thermal ALD of TiSi2 on Si/Ti-terminated C54-TiSi2(131) (axes a < b < c) from TiF4, then Si2H6, doses: 10 Pa for 2 s then 100 Pa for 10 s, with 5 s purges / a mean-field microkinetic model on r2SCAN+rVV10//rev-vdW-DF2 (worse than guessing on published processes) (remark: this model missed its lab check; some by-products' volatility is assumed; saturation is unsure, as dense layers rebuild the surface; no growth of TiSi2; that may be false, as this functional puts deposition too far uphill; the outcome rests on a by-product's vapour pressure, which is very unsure) / net number of Si atoms deposited per unit area per cycle at 400 °C 0.00 atoms/nm² / net number of Ti atoms deposited per unit area per cycle at 400 °C 0.00 atoms/nm²
thermal atomic layer deposition of Ti5Si3 from TiF4 followed by SiH2I2 on the mixed Si/Ti-terminated Ti5Si3(0001) surface, doses: 10 Pa for 2 s then 100 Pa for 10 s, with 5 s purges / a mean-field microkinetic model on r2SCAN+rVV10//rev-vdW-DF2 (worse than guessing on published processes) (remark: this model missed its lab check; some by-products' volatility is assumed; self-limited growth, off the film's composition) / net number of Si atoms deposited per unit area per cycle at 300 °C 1.2 atoms/nm² / net number of Ti atoms deposited per unit area per cycle at 300 °C 0.68 atoms/nm²
thermal ALD of TiSi on Si-terminated TiSi(210) (axes b < c < a) from Ti(N(CH3)2)3Cp, then SiH4, then H2, doses: 10 Pa for 2 s then 100 Pa for 10 s then 100 Pa for 10 s, with 5 s purges / a mean-field microkinetic model on r2SCAN+rVV10//rev-vdW-DF2 (worse than guessing on published processes) (remark: this model missed its lab check; the model has no sink for the precursor's carbon, so any that stays limits growth; no growth of TiSi, with solid Si3N4 favoured; that may be false, as this functional puts deposition too far uphill; not yet steady) / net number of Si atoms deposited per unit area per cycle at 300 °C 0.015 atoms/nm² / net number of Ti atoms deposited per unit area per cycle at 300 °C 0.0074 atoms/nm²